First-principles data

[HSE06 hybrid DFT] monoclinic CrRu2 [C2/m, monoclinic], (100) surface, 18.5 Å thick: calculated energy gap = 0.0 eV
[r2SCAN+SOC] trigonal HfPdIn [P31m, trigonal], substitutional Hg on the In site, 1 of 9 replaced: density of states N(E) averaged over approximately E_F ± 0.4 eV = 0.436 states/eV per atom
[rVV10] Sn2SSe3 [Cm]: K_0 = 35 GPa
[HSE06 hybrid DFT] orthorhombic TaB [Cmcm, orthorhombic], substitutional Hf on the Ta site, 1 of 14 replaced: density of states N(E) averaged over approximately E_F ± 0.4 eV = 0.156 states/eV per atom
[r2SCAN meta-GGA] tetragonal CaFe2Si2 [I4/mmm, tetragonal], neutral Si monovacancy, 25-atom supercell: average outward displacement of the defect's nearest neighbors = -0.024 Å, displacement d_max of the most displaced host atom = 0.320 Å
[r2SCAN+SOC] rhombohedral InGa4PSb4 [R3m, rhombohedral], neutral interstitial Ga, 30-atom supercell: density of states N(E) averaged over approximately E_F ± 0.4 eV = 0.177 states/eV per atom
[r2SCAN meta-GGA] hexagonal Y2ScGa6 [P6/mmm, hexagonal], (10-10) surface, 6.3 Å thick: work function Φ = 4.4 eV
[HISS] tetragonal EuZn2Ga2 [P4/nmm, tetragonal]: spin polarization P close to the Fermi level = 2.70 %, highest spin moment of any atom = 6.953 μB
[OFR2] rhombohedral Zr3Ru4Ga [R-3m, rhombohedral], neutral Ga-on-Ru antisite defect (14-fold site), 32-site supercell, all Δμ = 0 relative to the elemental phases (remark: doubtful: it includes the strain energy of another functional's geometry): ΔE_f = 0.3 eV
[DFT (PBEsol)] orthorhombic Ca2MgAsBi [Cmc21, orthorhombic]: enthalpy of formation = -0.9 eV/atom
[GLLB-SC] WSSe [Pm], sheet, 1 layer: m_e* = 0.34 m_e
[r2SCAN meta-GGA] Au2Cu2Sn3Bi [P3m1], (11-20) surface, 10.7 Å film: density of states N(E) averaged over approximately E_F ± 0.2 eV = 0.435 states/eV per atom
[TASK] monoclinic InRhBr6 [C2, monoclinic], nanosheet, number of layers: 1: harmonic mean of the directional hole effective masses = 4.065 m_e
[BLYP] monoclinic Mg2MnSe3 [Cm, monoclinic], neutral Mg monovacancy, 30-site supercell, all Δμ = 0 relative to the elemental phases (remark: not the ground state; doubtful: it includes the strain energy of another functional's geometry): ΔE_f = 3.9 eV
[PET-OMat-S (machine-learned potential)] rhombohedral Hf4Cr3C2N5 [R3m, rhombohedral]: enthalpy of formation = -1.0 eV/atom
[HSE06 hybrid DFT] SrPdRuGe2 [I-4m2], (100) surface, 6.3 Å film: work function Φ = 3.7 eV
[r2SCAN meta-GGA] cubic ZrCu4Zn [F-43m, cubic], neutral Zr monovacancy, 24-site supercell, all Δμ = 0 relative to the elemental phases: ΔE_f = 2.7 eV
[PET-OMat-S (machine-learned potential)] orthorhombic Zr2Ag2In3Sn [Fmmm, orthorhombic]: K_0 = 84 GPa
[DFT (PBEsol)] CmAs, (001) film, about 12 Å thick: density of states N(E) averaged over approximately E_F ± 0.2 eV = 0.176 states/eV per atom, highest spin moment of any atom = 6.663 μB
[r2SCAN meta-GGA] monoclinic InAlPAs [Cm, monoclinic], (010) surface, 6.1 Å thick: surface formation energy = 0.8 J/m2
[r2SCAN meta-GGA] tetragonal Ba2MgAg2 [P4/mbm, tetragonal], neutral Mg monovacancy, 30-site supercell, all Δμ = 0 relative to the elemental phases: ΔE_f = 0.4 eV
[DFT-LDA] cinnabar-type HgSe, substitutional Ir on the Hg site, 1 of 12 replaced: calculated electronic gap between occupied and empty levels = 0.000 eV
[HISS] orthorhombic CaPbTi2O6 [Amm2, orthorhombic], neutral interstitial Ti, 40-atom supercell: calculated max. energy gap near E_F = 2.113 eV, calculated electronic gap between occupied and empty levels = 0.934 eV, highest spin moment of any atom = 1.007 μB
[MACE-MPA-0 (machine-learned potential)] D022 NbAl3 [I4/mmm, tetragonal], substitutional W on the Al site (site 2 of 2), 1 of 27 replaced: energy of substitution = 1.8 eV
[r2SCAN meta-GGA] Hf3Si, (100) film, about 11 Å thick, with Zr for the outermost Hf: density of states N(E) averaged over approximately E_F ± 0.2 eV = 0.805 states/eV per atom
[HSE06 hybrid DFT] rhombohedral Li2CaAg2As2 [R-3m, rhombohedral], (10-11) surface, 7.5 Å thick: calculated minimum vertical band gap = 0.784 eV
[HSE06 hybrid DFT] orthorhombic NbPtGe [Pnma, orthorhombic], (010) surface, 3.9 Å thick (remark: doubtful: it includes the strain energy of another functional's geometry): surface formation energy = 1.9 J/m2
[r2SCAN+D3(BJ)-ATM] orthorhombic SrPtAuAl5 [Imm2, orthorhombic], (100) surface, 10.3 Å thick: density of states N(E) averaged over approximately E_F ± 0.2 eV = 0.383 states/eV per atom
[DFT (PBEsol)] orthorhombic Cd3Hg3Zn2Se8 [Cmm2, orthorhombic], neutral Se monovacancy (next to 3 Hg and 1 Zn), 32-site supercell, all Δμ = 0 relative to the elemental phases: ΔE_f = 1.7 eV
[r2SCAN meta-GGA] RbMgAuTe2 [C2/m], neutral Mg vacancy, 30-atom cell: average outward displacement of the defect's nearest neighbors = -0.176 Å, displacement d_max of the most displaced host atom = 0.814 Å
[r2SCAN+rVV10] Nb2ReWSe8 [Cm] (remark: doubtful: the average over energy may be far from the value at the Fermi level itself, and can even change the other way): density of states N(E) averaged over approximately E_F ± 0.4 eV = 0.332 states/eV per atom
[r2SCAN meta-GGA] ZrNb4CrC6 [P2/m], neutral Nb vacancy (site 2 of 2), 24-atom cell (remark: not the ground state): density of states N(E) averaged over approximately E_F ± 0.4 eV = 0.293 states/eV per atom, spin polarization P close to the Fermi level = 20.91 %, total spin moment per cell = 3.812 μB, highest spin moment of any atom = 2.178 μB